Simulation summary

InGa4As4P (Imm2) by LDA => volume 22.9 Å³ per atom
TiTaCu2 (P2/m) by PET-MAD-S 1.6 (machine-learned potential) => volume 14.5 Å³ per atom
MgScZr$_{2}$N (No. 123), using the MgScTi$_{2}$N cell parameters by r2SCAN+SOC => theoretical band gap 0.00 eV
Na2LaBiS4 (P2/m) by PBEsol => volume 24.1 Å³ per atom